Computed values

formula	symmetry	system	method	remark	ionization energy [eV]
Ba3Si2As4	C2/c	(001) surface, 6.5 Å film	HISS+SOC	-	4.11
tetragonal Cu<sub>2</sub>InAlTe<sub>4</sub>	I-42m, tetragonal	(1 0 0)-oriented surface, 9.1 Å film	WC	-	4.43
monoclinic Mg<sub>2</sub>Zn<sub>3</sub>SSe<sub>4</sub>	Cm, monoclinic	(0 1 0)-oriented surface, 4.0 Å film	r2SCAN	-	6.35
monoclinic dilanthanum triselenide	P2<sub>1</sub>/m, monoclinic	(0 0 1)-oriented surface, 8.4 Å film	OFR2	-	4.01
NiAs-type magnesium selenide	-	(11-20)-oriented surface, 11.5 Å film	HISS+SOC	-	6.70
Li3SbNi2O6	C2/m	(010) surface, 13.4 Å film	HISS	-	6.71
orthorhombic ScGa<sub>2</sub>N<sub>3</sub>	Cmc2<sub>1</sub>, orthorhombic	(1 1 0)-oriented surface, 9.7 Å film	N12	-	4.56
monoclinic CsKO	C2/m, monoclinic	(0 0 1)-oriented surface, 6.8 Å film	r2SCAN	-	1.90
orthorhombic palladium phosphide sulfide	Pbcn, orthorhombic	two-dimensional (2D) nanosheet, 2 layers	rVV10	-	5.83
trigonal LaCu<sub>2</sub>InO<sub>4</sub>	P-3m1, trigonal	(11-20)-oriented surface, 5.4 Å film	PBEsol	-	4.05
BaPdS<sub>2</sub>	-	(110) thin film, about 11 Å thick, with Pb for the outermost Ba	r2SCAN	-	4.74
trigonal Zr<sub>2</sub>TaSiC<sub>4</sub>	P3m1, trigonal	(11-20)-oriented surface, 6.8 Å film	PBEsol	-	3.42
In<sub>4</sub>Se<sub>3</sub>S	-	Ga substitutional on In (Ga<sub>In</sub>) (site 1 of 4) in a sheet, 25% Ga	r2SCAN	doubtful	6.23
Na2HfI6	R-3	sheet, 1 layer	HSE06+D3	-	7.19
cubic Ca<sub>2</sub>AuBi	Fm-3m, cubic	(1 1 0)-oriented surface, 5.3 Å film	LAK	-	3.33
KCd2F5	Immm	(100) surface, 7.0 Å film	HSE06	-	8.28
rhombohedral CsCrSe<sub>2</sub>	R-3m, rhombohedral	(11-20)-oriented surface, 7.7 Å film	r2SCAN	-	3.29
trigonal Ag<sub>2</sub>TeI<sub>6</sub>	P-31m, trigonal	two-dimensional (2D) nanosheet, 4 layers	rVV10	-	5.77
rhombohedral lead hafnium oxide	R-3, rhombohedral	(11-20)-oriented surface, 5.6 Å film	vdW-DF2	-	5.92
monoclinic In<sub>2</sub>B<sub>2</sub>As<sub>3</sub>Sb	Cm, monoclinic	(0 1 0)-oriented surface, 9.3 Å film	r²SCAN+SOC	-	4.71
TlTaSe3	Pnma	(001) surface, 7.4 Å film	HISS	-	5.75
triclinic NiV<sub>2</sub>F<sub>12</sub>	P-1, triclinic	two-dimensional (2D) nanosheet, 1 layer	HISS	-	10.81
orthorhombic Rb<sub>2</sub>CdO<sub>2</sub>	Pbcn, orthorhombic	(0 0 1)-oriented surface, 6.3 Å film	PBEsol+D3	-	1.89
cubic ThIrBi	F-43m, cubic	(1 1 0)-oriented surface, 9.6 Å film	mTASK	-	2.93
monoclinic copper(II) tetracyanidoborate	C2/m, monoclinic	two-dimensional (2D) nanosheet, 1 layer	r²SCAN+D3(BJ)	-	9.01
monoclinic TlCuBiCl<sub>6</sub>	C2, monoclinic	(1 0 0)-oriented surface, 10.4 Å film	GAM	-	6.60
orthorhombic Rb<sub>2</sub>PdP<sub>2</sub>	Cmcm, orthorhombic	(1 0 0)-oriented surface, 13.0 Å film	HSE06	-	2.70
rhombohedral MgCd<sub>3</sub>ZnTe<sub>5</sub>	R3m, rhombohedral	(11-20)-oriented surface, 4.5 Å film	HSE06	-	6.01
monoclinic diantimony trisulfide	P2<sub>1</sub>/m, monoclinic	two-dimensional (2D) nanosheet, 3 layers	r²SCAN+D3(BJ)	-	5.22
orthorhombic Zn<sub>2</sub>TaN<sub>3</sub>	Cmc2<sub>1</sub>, orthorhombic	(1 0 0)-oriented surface, 4.9 Å film	HSE06	-	5.98
Mg<sub>5</sub>CdS<sub>6</sub>	-	(010) thin film, about 11 Å thick ({110} on the underlying cubic axes)	SG4	-	4.87
Ga5NAs4	Imm2	(100) surface, 7.7 Å film	HISS	doubtful: this k-mesh is coarse for a metal	5.97